{"compound": "ZrCoAs (zirconium cobalt arsenide)", "space_group": "F-43m", "method": "WC", "C44 [GPa]": 82.98, "Poisson's ratio from the Hill-averaged bulk and shear moduli": 0.275, "polycrystalline P-wave velocity [km/s]": 6.061, "shear sound speed (polycrystalline) [km/s]": 3.379, "Debye temperature derived from elastic moduli [K]": 443.9}